Calculated properties

Calculations on Cr on Sr's site in cubic SrTiO3 [Pm-3m] with DD-RSH-CAM (remark: a further charge may be stable; this method missed its lab check) yield a q_max (stable charge states) of 3 e and a lower limit of the stable charge states of 0.00 e.
Calculations on the gas-phase dissociative ionization e⁻ + TiCl(OMe) → TiCl + OCH3⁺ (rearranged) + 2 e⁻ with r2SCAN-D4//ωB97X-D3(BJ) (remark: not checked against measurements) yield a 0 K thermochemical limit for the reaction of 12.12 eV.
Calculations on the Hf–W pair (neutral atoms, isolated) (lowest electronic state found, head-on collision, by centre-of-mass energy) with scalar-relativistic LDA (remark: not checked against measurements) yield a distance of closest approach r0 at E = 300 eV of 0.967 Å, a distance of closest approach r0 at E = 1000 eV of 0.749 Å and a distance of closest approach r0 at E = 3000 eV of 0.573 Å.
With PBE0-D3(BJ)//ωB97X-D3(BJ), we obtain for the process e⁻ + CF3CHFCF3 → CF3CHF⁻ + CF3 (DEA, gas phase) (parent molecule: 1,1,1,2,3,3,3-heptafluoropropane) (remark: not checked against measurements) a 0 K thermochemical limit for the reaction of 2.44 eV.
With scalar-relativistic LDA, we obtain for the Cu–La pair (neutral atoms, isolated) (lowest electronic state found, relative to the separate atoms) (remark: not checked against measurements) an interatomic potential at 2.2 Å of -2.528 eV.
Calculations on an F atom (bonded to Ir of the surface) of the adsorbed product of the step MoF6 → MoF5* + F* on bare Ir(111) (coverage 0.98 per nm²) with r2SCAN ΔSCF on r2SCAN+rVV10 geometries (remark: not checked against measurements; the product may have lower forms) yield a F 1s core-electron binding energy shift (ΔCEBE) relative to F bound to Mo in an isolated MoF6 molecule once the adsorbate-free substrate's work function is added of -5.89 eV, an initial-state contribution to the F 1s core-level shift relative to F bonded to Mo in gas-phase MoF6, with the work function of the adsorbate-free surface added of -2.71 eV and a F 1s BE shift due to final-state effects, referenced to F bound to Mo in MoF6 vapor (WF of the adsorbate-free surface added to the BE) of -3.18 eV.
Calculations on the P–Tl pair (neutral atoms, isolated) (lowest electronic state found, relative to the separate atoms) with scalar-relativistic ωB97M-V (remark: not checked against measurements) yield an interatomic potential at 0.25 Å of 11219.4 eV, an interatomic potential at 0.3 Å of 7200.2 eV, an interatomic potential at 0.35 Å of 4860.7 eV, an interatomic potential at 0.4 Å of 3390.6 eV, an interatomic potential at 0.45 Å of 2414.9 eV and an interatomic potential at 0.5 Å of 1756.9 eV.
Calculations on the O–O complex (O_i–O_i) in monoclinic gallium oxide (charge -1, spin 1/2, about Ci symmetry, nucleus: Ga with 6 O at 1.93 to 2.13 Å, 2.6 Å from the atom with the most spin, mean of 2 alike) with DD-PBE0 on HSE06 geometries (remark: this charge is never the stable one) yield a ⁶⁹Ga quadrupole coupling constant of 14.8 MHz and a ∫(ρ↑ − ρ↓) dV over the atom's Voronoi cell of -0.002 electrons.
With r²SCAN, we obtain for an O atom (bonded to 2 In and 2 Zn; 3.31 Å from the defect) at an O vacancy holding one H (charge +1; as H on metal; the missing O was bonded to 1 Ga and 2 Zn; nearest metals Ga at 1.9 Å, Zn at 2.0 Å, Zn at 2.3 Å, In at 3.0 Å and Ga at 3.4 Å) in a-In–Ga–Zn–O with cation ratio In:Ga:Zn = 5:1:3 (remark: not checked against measurements; a learned potential made the glass; without the cell's charged background, about 0.2 eV higher per unit of positive charge; with the core hole its sign may differ) an initial-state ΔBE(O 1s) vs. the O mean in the defect-free film of 0.08 eV and a ΔEB(O 1s, initial state) with respect to the same site in the defect-free cell of 0.08 eV.
With HSE06 (partly with r2SCAN force constants) + T-matrix and Boltzmann transport, we obtain for a C dopant on an Al site (C_Al) in wurtzite aluminum nitride (charge -1, C relaxed off the site, no free-carrier scattering, averaged over directions) (remark: the same calculation in r2SCAN missed its lab check on dopants that give free carriers; the defect's scattering is probably a little low) a defect concentration for a 10% reduction in lattice thermal conductivity at 300 K of 7.8e+18 cm^-3 and a defect concentration for a 50% reduction in lattice thermal conductivity at 300 K of 1.1e+20 cm^-3.
With r²SCAN, we obtain for a Ga atom (bonded to 5 O; 2.76 Å from the defect) at an O vacancy holding one H (charge +1; as H on metal; the missing O was bonded to 1 In and 2 Ga; nearest metals Ga at 1.7 Å, In at 2.0 Å, Ga at 2.8 Å, Ga at 2.9 Å and Ga at 3.3 Å) in a-In–Ga–Zn–O with cation ratio In:Ga:Zn = 2:3:1 (remark: such values missed their lab check; a learned potential made the glass) a ⁷¹Ga quadrupolar coupling constant C_Q of -16.5 MHz and an asymmetry parameter of the nuclear quadrupole interaction of 0.75.
Calculations on the removal of one surface atom as CH4(g) on bare 2×1-reconstructed diamond(100), dimers symmetric, following hydrogen adsorption to 19.8 × 10¹⁴ cm⁻² (1.01 nm² cell) with HSE06//r2SCAN+rVV10 (remark: not checked against measurements; a rebuilt layer, which a real surface needn't reach; an upper bound; r2SCAN+rVV10's magnetism here may be an artefact) yield an energy cost of removal at the easiest site found, with any ligands abstracted from the surface of 0.77 eV.
With GGA-PBEsol, we obtain for the band of the O-H stretch of weakly hydrogen-bonded OH bonded to Si (the higher in wavenumber of 2 such; one mode per cell) at the reacting site before the step O-HfCl3* + NH3 → O-HfCl2(NH2)* + HCl (earlier: HfCl4 binds at O-H and loses Cl as HCl) on SiO2(101) (α-cristobalite, 4.9 single silanols/nm²) (1.6 nm² cell) (remark: not checked against measurements; rough, from few k-points) an infrared band strength per cell, summed over the two in-plane axes of 450 km/mol.
Calculations on antipolar orthorhombic (Pbca) ZrO2 with Ba on 3.12% of the cation sites and compensating vacancies on 1.56% of the O sites (clamped to the polar phase's (001) plane at +1% biaxial strain, in its own lowest orientation, one quasi-random Zr31BaO63 cell) with r2SCAN+rVV10 (remark: not checked against measurements) yield a smallest pseudocubic lattice constant of 5.009 Å, an intermediate pseudocubic lattice constant of 5.113 Å and a longest edge of the pseudocubic cell of 5.344 Å.
With r2SCAN on r2SCAN+rVV10 geometries, we obtain for a C atom (bonded to H and 2 O, and to O of the surface) of intact adsorbed HCOOH on bare monoclinic-phase HfO2 (-111) substrate (coverage 0.76 per nm²) (remark: at best metastable, as a reacted form is lower) an atoms-in-molecules (AIM) charge on C in the ground state of 1.59 e, a C Bader charge (core-hole state, incl. hole charge) of 0.48 e and a change in adsorbate Bader electron population from the ground state to the core-hole state (overestimates electron transfer) of 0.74.
Calculations on the cleavage of the Mo–O bond by aqueous H2PO4⁻ in the MoO2(OH)-OMoO2OH cluster model of MoO3 (3 further explicit waters, etchant at 1 mol/L, a path on which the metal first binds the new group) with ωB97M-V/C-PCM//B3LYP-D4 (remark: this method missed its lab check; the change with temperature is unreliable; the vibrations don't confirm a saddle; the metal has fewer neighbors than in many solids, so may react far more easily than its film; the metal may hold too few waters; ωB97M-V's barriers on metals are below measured ones; forms with a further bridge, which can be much lower, were left out) yield a log10 of the Eyring rate constant per bond (s⁻¹) at 80 °C and 1 M etchant of 6.9 and a log10 of the Eyring rate constant per bond (s⁻¹) at 160 °C and 1 M etchant of 8.0.
Calculations on HCN on Si-terminated TaSi2(10-12) with RPBE//rev-vdW-DF2 (remark: the same calculation in rev-vdW-DF2 missed its lab check on binding energies) yield an adsorption free energy in the harmonic approximation at 200 °C and 10 Pa of 0.06 eV, an adsorption free energy in the harmonic approximation at 300 °C and 10 Pa of 0.33 eV and an adsorption free energy in the harmonic approximation at 400 °C and 10 Pa of 0.59 eV.
Calculations on a shorted capacitor of polar (Pca21) Hf0.5Zr0.5O2 (001) between W(110) electrodes (8 cation planes thick, ordered alloy, bcc W strained to fit the film, abrupt single-domain model, polarization counted from cubic fluorite, with 1/2 H added for each outermost cation at its top interface, polarized toward the top interface, at the interface that the polarization points away from) with r2SCAN+rVV10 (remark: not checked against measurements) yield a number of contacts per unit area between film Hf and electrode W atoms of 15.1 per nm², a minimum distance between Hf in the film and W in the electrode of 2.95 Å and a mean interfacial bond length between film Hf and electrode W of 3.52 Å.
With r²SCAN, we obtain for a Zn atom (bonded to 5 O; 3.68 Å from the defect) at interstitial H (charge -1; as a hydroxyl; nearest metals In at 2.4 Å, Zn at 2.5 Å, Zn at 2.6 Å, Zn at 2.8 Å and Zn at 2.9 Å) in amorphous In-Zn oxide (In:Zn = 1:3) (remark: not checked against measurements; a learned potential made the glass; it may ionize in a larger cell; metals trap two of the electrons, and in HSE06 such forms are almost never as stable as charge +1; includes a lasting rearrangement of the glass; without the cell's charged background, about 0.2 eV higher per unit of positive charge; with the core hole its sign may differ) an initial-state ΔBE(Zn 1s) vs. the Zn mean in the defect-free film of -0.02 eV and a ΔEB(Zn 1s, initial state) with respect to the same site in the defect-free cell of 0.06 eV.
With r2SCAN + spin-orbit coupling + Boltzmann transport with a constant mean free path, we obtain for Ta3Ru5B2 [P4/mbm, #127] (r2SCAN structure) (remark: not checked against measurements) a transverse orbital magnetoresistance Δρ/ρ at Bλ = 100 T nm (averaged over three axes) of 1.7 %, a transverse orbital magnetoresistance Δρ/ρ at Bλ = 1000 T nm (averaged over three axes) of 42 %, a relative resistivity change from orbital motion in a longitudinal magnetic field, averaged over three axes at Bℓ = 100 T nm of 0.29 % and a relative resistivity change from orbital motion in a longitudinal magnetic field, averaged over three axes at Bℓ = 1000 T nm of 11 %.
With B2GP-PLYP-D3(BJ)//ωB97X-D3(BJ), we obtain for the gas-phase electron–CH2SH collision process yielding the H2CS⁺ fragment ion, a neutral H atom and 2 free electrons (parent molecule: sulfanylmethyl radical) (remark: not checked against measurements) a 0 K thermochemical limit for the reaction of 11.06 eV.
Calculations on the surface reaction MoO2(C2H5)F(ads) + H(ads) → MoO2F(ads) + C2H6(ads) on Mo(110) with optB88-vdW//rev-vdW-DF2 (remark: the same calculation in rev-vdW-DF2 missed its lab check; the saddle is only one stage's, and another may be higher; DFT didn't follow the whole path) yield an activation energy relative to the separately adsorbed reactants of 0.70 eV.
With GGA-PBEsol, we obtain for the [1-12] step on the (110) surface of Cu (copper) [Fm-3m, #225] (unreconstructed, one layer high, from the vicinal (7 5 -1) surface with terraces 6.2 Å wide, for the Cu atom with 6 neighbours within 3.03 Å) a displacement u⊥ from the bulk lattice site (normal to the vicinal plane, positive outwards) of -0.14 Å, a mean signed deviation of bond lengths from their bulk values of -2.9 % and a centre of the occupied d band (εd − EF) of -2.32 eV.
With HISS, we obtain for a Mg dopant on a Si site (Mg_Si) in 4H-silicon carbide (on the quasi-cubic site of Si, net spin 3 μB at charge +1 and 2 μB at charge 0) a configuration-coordinate difference ΔQ between the q = +1 and q = 0 equilibrium geometries of 0.86 amu^½ Å and a maximum atomic displacement between charge states +1 and 0 of 0.06 Å.